Crystal	Space group	Case	Functional	Theoretical energy gap [eV]
Cd2HgZnTe4	P3m1	applied [0001]–[11-20] shear of +4.5%	HSE	0.96